DFT results

Q: What does MACE-MPA-0 (machine-learned potential) give for orthorhombic In2Ga2SeTe3 [No. 42] (remark: without LO-TO splitting)?
A: The ω_max(Γ) is 201 cm^-1.

Task: estimate the r2SCAN meta-GGA result for cubic ScPtSb [No. 216] (keeping the ScNiSb lattice).
Answer: min. optical phonon freq. at Γ (imag. as negative) 200.2 cm^-1

Task: estimate the DFT (PBEsol) result for monoclinic TaW4 [No. 12] (biaxial ε∥ = +2.4%, (001) plane).
Answer: cell parameter a 13.40 Å, cell length b 4.593 Å, unit cell dimension c 2.703 Å, ρ_calc 18.49 g/cm3, mean nearest-neighbour distance 2.703 Å and shortest center-to-vertex distance in the Ta coordination polyhedron 2.703 Å

Task: estimate the PET-OMat-S (machine-learned potential) result for hexagonal ScTl3C3 [No. 194] (remark: without LO-TO splitting).
Answer: ω_max(Γ) 511 cm^-1

Task: estimate the PBE+D3(BJ) result for rhombohedral LaAgSeTe [No. 160] (pressurized to 1 GPa) (remark: doubtful: the cells may differ in a second way, such as a distortion that only some of them made, so their differences needn't come from the stated change).
Answer: cell volume per atom 27.4 Å3/atom

Task: estimate the rVV10 result for hexagonal LaPbPI2 [No. 187].
Answer: cell volume per atom 45.3 Å3/atom

Q: What does GW (G0W0@PBE) give for SrHF [F-43m]?
A: The calculated energy band gap is 7.50 eV.

Q: What does PW91 give for hcp elemental magnesium (pressurized to 1.5 GPa) (remark: doubtful)?
A: The near-Fermi-level density of states (DOS, window half-width ≈ 0.2 eV) is 0.368 states/eV per atom.